First-principles data

Q: What does BEEF-vdW on rev-vdW-DF2 geometries give for an ordered monolayer of the phosphonic acid C11H26NO3P (R-PO(OH)2 → RPO3H* + H*, R = 11-aminoundecyl, H* on a surface anion) on bare rutile SnO₂(110) (coverage 4.66 molecules nm⁻², 2 per surface cell) (remark: not checked against measurements; sensitive to the slab's thickness; not every molecule is bonded to the surface; a proton has passed between the heads, so the equation gives their average form)?
A: The energy change per molecule on reaction of the gas with the uncoated surface (negative if energy is released) is -2.80 eV.

Task: estimate the harmonic transition-state theory on rev-vdW-DF2 result for the surface reaction Si₃H₈* → SiH₃SiHSiH₃* + H* over CoSi(100) (Co/Si termination) at an acac coverage of 2.6 per nm² (1.56 nm² cell, acac: acetylacetonate) (remark: this method missed its lab check on clean surfaces' barriers).
Answer: log10 of the backward rate constant in site⁻¹ s⁻¹ at 300 °C and unit coverages 10.4 and log10 of the reactive sticking probability at 300 °C, assuming no blocking by the layer 0.0

Task: estimate the optB86b-vdW on r²SCAN geometries result for Agᵢ in dinickel silicide (Ni₂Si) (Pnma) (remark: not checked against measurements; the whole cell distorts, so it may depend on the cell's size; it pushes an atom of Ni off its site).
Answer: dissolution energy of Ag, referenced to bulk Ag 4.44 eV

Q: What does r²SCAN on r²SCAN+rVV10 geometries give for 2H-MoS2 (P63/mmc) with Re on 3.12% of the Mo sites (5.8×10²⁰ cm⁻³) (bulk layered crystal, periodic array of neutral dopants, at the undoped r2SCAN+rVV10 lattice, no spin-orbit coupling) (remark: not checked against measurements)?
A: The electron–dopant scattering potential (rms matrix element × cell volume) for states 1.14 Å⁻¹ apart and 0.01 eV from the band edge is 120 eV Å³.

Q: What does G0W0@ωB97X-D3(BJ)//ωB97X-D3(BJ) give for gaseous TeMe(SiH3) (name: methyl(silyl)tellurium)?
A: The binding energy of occupied level 1, counted from the highest, with levels of like energy grouped is 8.1 eV.

Task: estimate the binary-encounter-Bethe (BEB) theory on G0W0 levels//ωB97X-D3(BJ) result for gaseous AsH2 (name: arsenic dihydride) (remark: not checked against measurements).
Answer: Maxwellian electron-impact ionization rate coefficient at Te = 2 eV 2.3e-16 m³/s, Maxwellian electron-impact ionization rate coefficient at Te = 3 eV 1.7e-15 m³/s, Maxwellian electron-impact ionization rate coefficient at Te = 5 eV 1e-14 m³/s and Maxwellian electron-impact ionization rate coefficient at Te = 10 eV 4.5e-14 m³/s

Q: What does r²SCAN-D4/SMD//B3LYP-D4 with no outer waters give for the aqueous conversion of [CoI2(H2O)4] (octahedral, quartet) to [CoI2(H2O)3] (trigonal bipyramidal, quartet) (H₂O(l) used to balance the equation) (remark: not checked against measurements)?
A: The standard Gibbs free energy change at 25 °C is -2.8 kJ mol⁻¹.

Task: estimate the DFT (PBEsol) result for the band of the antisymmetric Ga-O stretch of OH bonded to two Ga (mixed with the Ga-O stretch of OH bonded to Ga; 8 modes per cell) on hydroxyl-terminated beta-Ga₂O₃(010) with 5.8 terminal and 5.8 bridged OH per nm² (supercell cross-section 1.4 nm²).
Answer: mean internuclear distance r of the bonds taking part in the stretch 1.889 Å

Task: estimate the HSE06 hybrid DFT result for an O atom (bonded to 3 Al at 1.77 to 1.85 Å; 2.7 Å from the defect's centre; 2.4 Å into the amorphous Al2O3 from the interface) at an O vacancy (charge -1; spin moment 1 μB; at the interface) in a stack of orthorhombic Hf0.5Zr0.5O2(100) on amorphous Al2O3 (remark: one small model of the interface; the alloy is an ordered stand-in).
Answer: q_IAO(O) in the ground state -0.90 e

Task: estimate the RPBE on r²SCAN+rVV10 geometries result for (0001)-oriented wurtzite Al₀.₇₅Y₀.₂₅N between short-circuited nitrogen-terminated HfN(111) electrodes (tFE = 8 cation layers, ordered alloy (minority-cation zigzag chains), B1-HfN strained to match the FE, single domain, abrupt electrode/FE interfaces) (remark: not checked against measurements; an electrode reconstructed).
Answer: internal electric field along the film normal (positive along the polarization) -4.1 MV/cm

Task: estimate the HSE06 on r²SCAN geometries result for an H atom (neighbours Ga at 1.53 Å (which has 3 O); nearest O at 2.64 and 2.75 Å) at an O vacancy holding two H (charge +2; as one H on metal and a hydroxyl; the missing O was bonded to 3 Ga; nearest metals Ga at 1.6 Å, Ga at 2.6 Å, Ga at 3.0 Å, Ga at 3.3 Å and Ga at 3.3 Å) in amorphous gallium zinc oxide with an atomic Ga:Zn ratio of 5:1 (remark: such values missed their lab check, which had only other elements; a learned potential made the glass).
Answer: nuclear quadrupole coupling constant C_Q of ²H 0.084 MHz and asymmetry ηQ of the quadrupole coupling tensor 0.05

Task: estimate the r2SCAN meta-GGA result for As_Al in ordered In₀.₅Al₀.₅P (P4̄m2).
Answer: d_min(As–P), q = -1 2.52 Å and magnitude of the As displacement from its lattice site for defect charge -1 0.01 Å

Task: estimate the r2SCAN meta-GGA result for Mg and Zr co-doped wurtzite Al₀.₇₅Sc₀.₂₅N (2.08% and 2.08% of cation sites, respectively) (stress-free, single Al₃₄Sc₁₂ZrMgN₄₈ special quasirandom structure, collective polarization reversal through the hexagonal-BN-like intermediate) (remark: not checked against measurements).
Answer: polarization switching barrier 117.9 meV per formula unit, energy difference between the reversed and initial states at fixed dopant positions 6.9 meV per formula unit and Ps along c (ΔP/2) 115.1 μC/cm2

Q: What does DFT (PBEsol) give for the band of the O-H stretch of OH bonded to two Hf (2 modes per cell) at the reacting site before the step O-H* + RuCp2 → O-Ru(C5H5)* + CpH on (1̄11) facet of monoclinic HfO₂ hydroxylated to 2.3 terminal and 2.3 bridging OH sites per nm² (supercell cross-section 1.3 nm²)?
A: The mean internuclear distance r of the bonds taking part in the stretch is 0.976 Å.

Q: What does DD-PBE0 on HSE06 geometries give for B on Si's site next to O on N's site in Si2N2O (Cmc21) (charge -1, spin 1/2, about C1 symmetry, nucleus: Si with 1 O at 1.64 Å, 3 N at 1.71 to 1.78 Å and 1 B at 2.27 Å, 2.27 Å from the atom with the most spin) (remark: this charge is never the stable one; the isotropic part lacks core polarization)?
A: The isotropic hyperfine constant a(²⁹Si) is -2.17 MHz and the b(²⁹Si) (A∥ = a + 2b) is -11.7 MHz.

Q: What does RPBE//r²SCAN+rVV10 give for the etch step (*Ge)(*GeH)2Ge• + CH3F(g) → (*Ge)(*GeH)2GeF + CH3(g) (the dangling bond taking F from CH3F) on Ge(110), with one H on each top Ge atom (1.36 nm² cell) (remark: not checked against measurements)?
A: The energy of adsorption before reaction (negative = favourable) is 0.08 eV, the relative energy of the separated products (separated reactants = 0) is 0.17 eV, the reaction energy from separated reactants to adsorbed products is 0.22 eV and the E_des of the gaseous product is -0.05 eV.

Task: estimate the r2SCAN meta-GGA result for V_Si + 4 H near the SiO₂/Si₀.₇₅Ge₀.₂₅(110) interface, Si₀.₇₅Ge₀.₂₅ strained to the Si lattice (2.9 Å deep in Si₀.₇₅Ge₀.₂₅, measured from interface 1) (remark: one site in one model; shallow levels aren't counted).
Answer: lowest-energy charge state over the entire Si₀.₇₅Ge₀.₂₅ bandgap 0.00 e

Task: estimate the binary-encounter-Bethe (BEB) theory on G0W0 levels//ωB97X-D3(BJ) result for gaseous Hf(iPr)Cl3 (name: trichloro(isopropyl)hafnium) (remark: not checked against measurements).
Answer: total ionization cross section at an incident electron energy of 70 eV 23.2 Å², total ionization cross section at an incident electron energy of 100 eV 22.2 Å², total ionization cross section at an incident electron energy of 200 eV 17.3 Å², total ionization cross section at an incident electron energy of 500 eV 9.95 Å² and total ionization cross section at an incident electron energy of 1000 eV 5.98 Å²

Q: What does r²SCAN+rVV10 give for the reaction O-Ru(C5H5)* + O3 → O-Ru(C5H5O3)* (oxidant's insertion; following O-H* + RuCp2 → O-Ru(C5H5)* + CpH; the grafted Ru is bonded to one O and one OH of the surface) on α-cristobalite SiO2(101) with 4.9 single silanols per nm² (1.63 nm² cell) (remark: not checked against measurements; a barrierless path may exist; a spin crossing wasn't calculated; its electronic state is in doubt; one determinant describes ozone poorly)?
A: The ΔETS with reactants at infinite separation as reference is -0.42 eV and the reverse activation energy is 1.00 eV.

Q: What does ωB97X-D3(BJ) give for gaseous Mg(EtCp)(OH) (name: (ethylcyclopentadienyl)(hydroxo)magnesium)?
A: The net atomic charge of magnesium in the Hirshfeld scheme is 0.58 e, the net charge on the EtCp moiety from Hirshfeld population analysis is -0.18 e and the sum of Hirshfeld atomic charges over the OH ligand is -0.40 e.

Q: What does r²SCAN on r²SCAN+rVV10 geometries give for the reaction Al-O + HCl → Al-Cl + H-O of one molecule with one Al-O bond in Al₂SiO₅ (amorphous) (minimum from a search over such bonds) (remark: the same calculation in r2SCAN+rVV10 missed its lab check on reaction energies; a learned potential made the glass; the search is unsure in glasses with a metal; the attacked bond doesn't fully break)?
A: The overall reaction energy from the free gas molecule and guest-free glass to the product (negative if downhill) is -0.85 eV.

Q: What does r2SCAN meta-GGA give for Be on Ga's site at the threading mixed (a+c) dislocation in gallium mononitride (GaN) (P6₃mc) (1/3⟨11-23⟩ dislocation on (11̄00), line parallel to [0001], energetically preferred core among those found, defect–defect distance along the line 10.4 Å) (remark: this method missed its lab check in Si; may not be converged with the cell's size; the clean core glided as it trapped holes)?
A: The defect–dislocation interaction energy, attraction counted as positive, Fermi energy 0.5 eV above the valence band edge is 1.87 eV and the defect–dislocation interaction energy, attraction counted as positive, Fermi energy 1.99 eV above the valence band edge is 1.58 eV.

Task: estimate the optB88-vdW//rev-vdW-DF2 result for the reaction Hf(CpH)(NH2)CpCl* → Hf(CpH)(NH2)(Cp)* + Cl* on Hf/N-terminated HfN(100) (remark: this method puts whole depositions too far uphill).
Answer: ΔrE for separately adsorbed species 0.03 eV

Task: estimate the r2SCAN meta-GGA result for GaN with dual cation substitution by Mg (16.7%) and Ti (16.7%) in the layered-hexagonal (h-BN-type) phase, layers held planar (+2% biaxial strain relative to the wurtzite phase's (0001) plane, one Ga₃₂Mg₈Ti₈N₄₈ SQS cell) (remark: not checked against measurements).
Answer: total energy relative to the wurtzite-structure film 273.7 meV per formula unit

Q: What does r²SCAN+rVV10 give for the reaction Zr-O + HBr → Zr-Br + H-O of one molecule with one Zr-O bond in ZrO₂ (amorphous) (product state for one 1.94 Å Zr–O bond chosen for a low-energy transition state, attacked Zr bonded to 6 O, leaving O bonded to 2 Zr with a bond angle of 150°) (remark: a learned potential made the glass; other bonds change too; the molecule falls apart with no barrier; the attacked bond doesn't fully break)?
A: The d(Zr–O) between the attacked and leaving atoms is 2.05 Å, the distance between the attacked Zr and the Br of the molecule is 3.12 Å, the Br–H distance (Br from the molecule, H the transferred atom) is 3.76 Å and the interatomic distance between the departing O and the migrating H is 1.00 Å.

Q: What does r²SCAN+rVV10 give for the CO adsorption complex on clean Nb(110) (molecularly adsorbed at 0.81 per nm²)?
A: The surface distortion energy is 0.25 eV, the adsorbate distortion energy is 1.74 eV, the interaction term of the adsorption energy, with adsorbate and surface in their deformed geometries is -5.04 eV, the nonlocal vdW term of the adsorption energy is -0.19 eV, the ΔZPVE upon adsorption is 0.05 eV and the largest harmonic wavenumber of the adsorbed species is 1115 cm⁻¹.

Task: estimate the PBEsol on HSE06 geometries result for the Li_Al–Si_Al complex in wurtzite aluminium nitride (charge 0, spin 1/2, about C1 symmetry, nucleus: Al with 4 N at 1.86 to 1.92 Å, 1.88 Å from the atom with the most spin) (remark: the isotropic part lacks core polarization).
Answer: isotropic component of the aluminum-27 hyperfine interaction -20.2 MHz and ²⁷Al dipolar hyperfine coupling b (A∥ = a_iso + 2b) 0.93 MHz

Task: estimate the r²SCAN with HSE06 band edges result for Arᵢ in tetragonal lead titanium oxide (remark: the carriers may be the host's own; a lower state may be missing; a charge may not be stable; the guest may have taken a host atom's site; a further charge may be stable).
Answer: upper limit of the stable charge-state range 4 e and lowest stable charge state q 0.00 e

Q: What does r²SCAN ΔSCF on r²SCAN+rVV10 geometries give for a Si atom (in Cl5Si2; bonded to 2 Cl and Si, and to O of the surface) of the adsorbed product of the step O-H* + Si2Cl6 → O-Si(SiCl3)Cl2* + HCl (SiCl3 = trichlorosilyl) on TiN(111) slab capped by a complete O plane in place of the next N plane, with one O–H bond per three capping O atoms (surface coverage 1.08 nm⁻²) (remark: not checked against measurements; an idealized termination; the product may have lower forms)?
A: The work-function-corrected Si 2p3/2 BE shift (adsorbate-free surface Φ added) relative to Si bonded to 3 Cl and Si in gas-phase Si₂Cl₆ is -2.68 eV, the initial-state part of the Si 2p3/2 XPS chemical shift relative to silicon with 3 Cl and one Si as bonded neighbors in Si₂Cl₆ vapor (work function of the surface before adsorption added) is -1.07 eV and the final-state part of ΔBE(Si 2p3/2) vs. Si bonded to 3 Cl and Si in Si₂Cl₆(g) (work function Φ of the adsorbate-free surface added) is -1.61 eV.

Task: estimate the rev-vdW-DF2 result for a single Zr adatom on bare β-Mo2N(001) (remark: the same calculation in r2SCAN+rVV10 missed its lab check on barriers).
Answer: hopping diffusion barrier E_hop along the lowest-barrier direction 0.637 eV

Task: estimate the r2SCAN meta-GGA result for an O atom (bonded to 3 In and 1 Ga; 3.75 Å from the defect) at interstitial H (charge -1; as a hydroxyl; nearest metals In at 2.3 Å, In at 2.4 Å, In at 2.7 Å, In at 2.9 Å and In at 2.9 Å) in amorphous indium gallium oxide with an atomic In:Ga ratio of 3:1 (remark: such values missed their lab check; a learned potential made the glass; metals trap two of the electrons, and in HSE06 such forms are almost never as stable as charge +1).
Answer: ¹⁷O quadrupole coupling constant (C_Q) 2.81 MHz and asymmetry ηQ of the quadrupole coupling tensor 0.67

Q: What does r²SCAN+rVV10//rev-vdW-DF2 give for Si₃H₈/acac-covered CoSi₂(111) (Si-terminated, 3.4 acac/nm²) (1.49 nm² cell, acac: acetylacetonate) (remark: the same calculation in rev-vdW-DF2 missed its lab check on clean surfaces; the layer has a lower arrangement that the search missed)?
A: The adsorption energy ΔE_ads (exothermic negative) is -0.34 eV.